Within EAM (force field), Cu3Ag in Pmm2 (remark: without LO-TO splitting) is found to have a highest-frequency Γ mode without LO–TO splitting of 229 1/cm.
Within DFT (PBEsol), Cu2In3Bi2 in C2/m (remark: without LO-TO splitting) is found to have a highest-frequency Γ mode without LO–TO splitting of 160 1/cm.